With r2SCAN on HSE06 geometries, we obtain for the Ga-Al pair (Ga_{Si}–Al_{Si}) in Si-I (charge -1, spin 1/2, about C3v symmetry, nucleus: Si with 4 Si at 2.35 to 2.36 Å, 5.83 Å from the atom with the most spin, mean of 3 alike) (remark: the isotropic part lacks core polarization) an isotropic ²⁹Si hyperfine coupling a of -10.8 MHz and an axial ²⁹Si hyperfine coupling b (A∥ = a + 2b) of -1.81 MHz.